Crystal & Space group & System & Theory & Volume [Å³ per atom] \\
\hline
monoclinic GeSiO4 & P21/c & uniaxial strain ε = +1.5% along [001] & DFT (PBEsol) & 8.7 \\
NiAs-type ScTe & P63/mmc & +2% (0001) biaxial strain & AM05 & 25.1 \\